Al2Sc6CN (space group Fm-3m, cubic), uniaxial [111] strain of -1.2% by rev-vdW-DF2 -> density of states within about 0.2 eV of the Fermi level 0.336 states/eV per atom
VRh (space group Pm-3m) by optPBE-vdW -> density of states within about 0.2 eV of the Fermi level 1.588 states/eV per atom, mean Fermi velocity 2.886 10⁵ m/s, spin polarisation near the Fermi level 53.65 %, largest spin moment on one atom 1.276 μB
SbRh3 (space group Pm-3m, cubic), biaxial ε_∥ = -2.4%, (001) plane by OFR2 -> density of states within about 0.2 eV of the Fermi level 0.539 states/eV per atom, mean Fermi velocity 3.495 10⁵ m/s, energy relative to the unstrained cell 20.96 meV/atom, mean in-plane stress, positive in tension -9.410 GPa
CdRu2Al3 (space group P4/mmm) by HSE -> density of states within about 0.2 eV of the Fermi level 0.203 states/eV per atom, shear modulus (Hill average) 78.16 GPa, Young's modulus (Hill average) 193.1 GPa, elastic constant C11 302.5 GPa, elastic constant C12 91.70 GPa, elastic constant C13 77.00 GPa
Ir5V (space group Cmmm, orthorhombic) by GGA-PBEsol -> density of states within about 0.2 eV of the Fermi level 0.651 states/eV per atom, shear modulus (Hill average) 229.8 GPa, Young's modulus (Hill average) 569.3 GPa, Poisson's ratio (Hill average) 0.239, longitudinal speed of sound in a polycrystal 5.741 km/s, transverse speed of sound in a polycrystal 3.363 km/s
Zn2CuAs (space group Fm-3m) by r²SCAN -> density of states within about 0.2 eV of the Fermi level 0.207 states/eV per atom, mean Fermi velocity 8.505 10⁵ m/s, Drude plasma energy (mean over directions) 5.885 eV, resistivity times mean free path, ρλ (mean over directions) 15.68 10⁻¹⁶ Ω m²
Al3NiRu2 (space group P-3m1, trigonal), under an applied pressure of 7.5 GPa by HSE12s -> density of states within about 0.2 eV of the Fermi level 0.173 states/eV per atom
ScPS2 (space group C2/c) by HSE -> density of states within about 0.2 eV of the Fermi level 0.337 states/eV per atom